| crystal | space group | theory | remark | result |
|---|---|---|---|---|
| CuGaCl4 | I-4, no. 82 | HSEsol | doubtful | direction-averaged hole mass m_h (harmonic mean) 3.427 m0 |
| ZrSnPtS6 | P3m1 | DFT-r2SCAN | - | direction-averaged hole mass m_h (harmonic mean) 1.393 m0 |
| Zn6HgS6Se | R3m, no. 160 | DFT-PBEsol | - | direction-averaged hole mass m_h (harmonic mean) 0.441 m0; G_VRH 29.69 GPa; Young's modulus (Voigt–Reuss–Hill average) 78.42 GPa; c11 117.3 GPa; c12 50.88 GPa |
| Cs2K2BeSb2 | R-3m, no. 166 | DFT-PBEsol | - | direction-averaged hole mass m_h (harmonic mean) 1.257 m0; c11 19.64 GPa; c12 8.30 GPa; c13 6.73 GPa; c33 31.62 GPa |
| Cu2Al2SeS3 | C2, no. 5 | HLE17 | - | direction-averaged hole mass m_h (harmonic mean) 1.017 m0 |
| Sn2PbGeSe2Te2 | Pm, no. 6 | optB86b-vdW | - | direction-averaged hole mass m_h (harmonic mean) 0.256 m0 |
| BeZnCd2SeTe3 | Amm2, no. 38 | r²SCAN+SOC | - | direction-averaged hole mass m_h (harmonic mean) 0.219 m0; E_mix (ref. Be2Cd2SeTe3 and Zn2Cd2SeTe3, both Amm2) -8.412 meV/atom |
| ordered Mg0.75Zn0.25Se | R-3m, no. 166 | DFT-r2SCAN | - | direction-averaged hole mass m_h (harmonic mean) 0.612 m0 |
| AgCuAl2Se4 | I-42m, no. 121 | r²SCAN+D3(BJ)-ATM | - | direction-averaged hole mass m_h (harmonic mean) 0.419 m0 |
| LaTlSe2 | P63/mmc, no. 194 | DFT-r2SCAN | - | direction-averaged hole mass m_h (harmonic mean) 0.381 m0 |
| Pb4SSeTe2 | P3m1, no. 156 | DFT-r2SCAN | - | direction-averaged hole mass m_h (harmonic mean) 0.399 m0 |
| Sn2PtS3Se3 | P3m1 | r²SCAN+D3(BJ) | - | direction-averaged hole mass m_h (harmonic mean) 1.192 m0 |
| SnPbSi2O8 | Cmmm, no. 65 | DFT-PBEsol | - | direction-averaged hole mass m_h (harmonic mean) 1.430 m0; G_VRH 106.9 GPa; Young's modulus (Voigt–Reuss–Hill average) 276.5 GPa; Hill-averaged Poisson ratio 0.293; longitudinal wave velocity of the polycrystalline aggregate 7.316 km s⁻¹ |
| scheelite lutetium niobate | I41/a, no. 88 | DFT-PBEsol | - | direction-averaged hole mass m_h (harmonic mean) 1.919 m0; highest zone-center phonon frequency of the computed cell 783.0 1/cm |
| Cu2InAlTeSe3 | P1 | WC | doubtful: the gap is so narrow that the bands may be inverted | direction-averaged hole mass m_h (harmonic mean) 0.132 m0 |
| Ag3SF | R3 | PBEsol+D3 | - | direction-averaged hole mass m_h (harmonic mean) 0.950 m0; G_VRH 10.32 GPa; Young's modulus (Voigt–Reuss–Hill average) 29.48 GPa; c11 87.05 GPa; c12 58.11 GPa |